DFT results

amorphous oxide with a metal composition of In:Ga:Zn = 2:3:1, In atom (with a share of the trapped electrons; neighbours O at 2.12, 2.18, 2.21 and 2.23 Å; nearest metal Ga at 2.61 Å; 1.56 Å from the defect) at an O vacancy with one H 4.2 Å away (charge -1; as H on metal; the missing O was bonded to 2 In and 2 Ga; the metals nearest to the vacant site are In at 1.6 Å, Zn at 1.8 Å, Ga at 1.9 Å, Ga at 3.1 Å and Ga at 3.6 Å) by LAK ΔSCF on r2SCAN geometries (remark: not checked against measurements; a learned potential made the glass; it may ionize in a larger cell; metals trap two of the electrons, and in HSE06 such forms are almost never as stable as charge +1; without the cell's charged background, about 0.2 eV higher per unit of positive charge) => XPS chemical shift ΔE_b of the In 3d level relative to its mean in the defect-free film -0.66 eV
non-crystalline Ga-Zn oxide of metal composition Ga:Zn = 1:1, Zn atom (bonded to 4 O; 3.75 Å from the defect) at an O vacancy holding one H (charge -1; as H on metal; the missing O was bonded to 1 Ga and 3 Zn; nearest metals Zn at 1.7 Å, Ga at 1.7 Å, Zn at 1.8 Å, Zn at 2.1 Å and Zn at 3.7 Å) by DFT-r2SCAN (remark: not checked against measurements; a learned potential made the glass; it may ionize in a larger cell; metals trap two of the electrons; without the cell's charged background, about 0.2 eV higher per unit of positive charge; with the core hole its sign may differ) => Zn 1s binding energy shift in the initial-state approximation, relative to the Zn mean in the pristine film -0.35 eV, Zn 1s binding energy shift in the initial-state approximation, relative to the same atom without the defect 0.07 eV
normal-density amorphous SiO₂ generated by bond switching, reaction Si-O + HCl → Si-Cl + H-O of one molecule with one Si-O bond, scission of a representative 1.62 Å bond, with 4 O around the attacked silicon and 2 Si subtending 156° at the leaving oxygen by PBE0-D3(BJ) on r2SCAN+rVV10 geometries (remark: the glass is a bond-switching model; the attacked bond doesn't fully break) => calculated Γ-point band gap of the cell at the transition state 6.55 eV, calculated Γ-point band gap of the product supercell 6.72 eV
sapphire (Al₂O₃), interstitial Cu atom adjacent to a Ca substitutional on Al, charge +2, spin 1, about C1 symmetry, nucleus: Ca with 6 O at 2.05 to 2.33 Å, part of the defect, 3.88 Å from the atom with the most spin by DFT-HSE06 => eQV_zz/h for ⁴³Ca -4.45 MHz, asymmetry of the EFG tensor 0.23, atomic spin population (Voronoi partitioning) 0.002 electrons, p contribution to the site's PAW-sphere spin magnetisation 0.001 electrons, d contribution to the site's PAW-sphere spin magnetisation 0.001 electrons
β-Si₃N₄, missing N atom adjacent to a B substitutional on Si, N site in a shell of 3 Si, mean radius 1.73 Å, charge states +2 and +1 with net moments of 0 μB and 1 μB respectively by DFT-r2SCAN (remark: one charge is never the lowest (negative U); this method missed its lab check) => (+2/+1) level relative to the valence band maximum 0.82 eV, (+2/+1) level's depth below the conduction band minimum 4.17 eV
non-crystalline In-Ga oxide of metal composition In:Ga = 1:5, O atom (bonded to 2 In and 1 Ga; 3.51 Å from the defect) at interstitial H (charge -1; as a hydroxyl; nearest metals Ga at 2.3 Å, Ga at 2.8 Å, Ga at 2.8 Å, Ga at 2.8 Å and Ga at 3.2 Å) by HSE06 on r2SCAN geometries (remark: such values missed their lab check; a learned potential made the glass; the structure isn't a minimum in HSE06; metals trap two of the electrons, and in HSE06 such forms are almost never as stable as charge +1) => NQCC C_Q for ¹⁷O 5.74 MHz
stack of 6 WSe₂ monolayers in AbA BcB CaC BcB CaC AbA order, stacking notation starts at the bottom, capitals mark anions by r2SCAN+rVV10 => lattice constant (fixed at the monolayer value) 3.303 Å, electrostatic potential step Δφ across the slab (vacuum above minus below) -145.7 mV, out-of-plane polarization P_2D (positive upward) -1.29 pC/m
GaAs, missing Ga atom adjacent to a Si substitutional on Ga, charge -1, spin 1/2, about C1 symmetry, nucleus: As with 3 Ga at 2.45 Å, with the most spin by DFT-HSE06 (remark: the isotropic part lacks core polarization; in a test radical the isotropic part was over 25% off the all-electron value) => ⁷⁵As isotropic hfcc 436 MHz, ⁷⁵As anisotropic HFCC (A∥ − A_iso)/2 152 MHz
glassy HfSiO₄, reaction Si-O + CH3OH → Si-OCH3 + H-O of one molecule with one Si-O bond, at one 1.62 Å bond picked for a low transition state, with the attacked Si bonded to 4 O, and the leaving O to 1 Si and 2 Hf at angles of 93° and 171° to the bond, with the molecule beside it, before it reacts by r2SCAN+rVV10 (remark: a learned potential made the glass; other bonds change too) => separation between the Si under attack and the departing O 1.61 Å, separation between the Si under attack and the incoming molecule's O 2.95 Å, distance between the O of the molecule and the transferred H 0.98 Å, distance of the transferred hydrogen atom from the leaving oxygen atom 2.78 Å
AlN, C substitutional on N adjacent to a Be substitutional on Al, charge +1, spin 1/2, about Cs symmetry, nucleus: Al with 4 N at 1.87 to 2.02 Å, 3.0 Å from the atom with the most spin, mean of 2 alike by DFT-HSE06 (remark: this charge is never the stable one) => ²⁷Al quadrupolar coupling constant 9.50 MHz, asymmetry of the EFG tensor 0.64, atomic spin population (Voronoi partitioning) 0.017 electrons, l = 0 projected spin population in the atom's PAW sphere 0.004 electrons, p contribution to the site's PAW-sphere spin magnetisation 0.008 electrons, d contribution to the site's PAW-sphere spin magnetisation 0.002 electrons
reaction Al(N(CH3)2)2(hfac)* → Al(N(CH3)2)2* + hfac* on Al/Cu-terminated η2-CuAl(001) (axes b < c < a), hfac: hexafluoroacetylacetonate by rev-vdW-DF2 (remark: this method missed its lab check; the barrier may be too low, as DFT didn't follow the whole path) => barrier height from the adsorbed reactant to the transition state 0.82 eV, transition-state energy relative to the gas-phase reactant -2.96 eV
non-crystalline Ga-Zn oxide of metal composition Ga:Zn = 5:1, O atom (neighbours Ga at 1.85 Å (which has 4 O), Ga at 1.90 Å (4 O), Ga at 1.91 Å (5 O); 2.31 Å from the defect) at an O vacancy with one H 2.1 Å away (charge -1; as H on metal; the missing O was bonded to 3 Ga; the metals nearest to the vacant site are Ga at 1.5 Å, Ga at 1.7 Å, Ga at 2.5 Å, Ga at 3.5 Å and Zn at 3.5 Å) by DFT-r2SCAN (remark: such values missed their lab check; a learned potential made the glass; metals trap two of the electrons) => NQCC C_Q for ¹⁷O 4.87 MHz, asymmetry η_Q of the quadrupole coupling tensor 0.08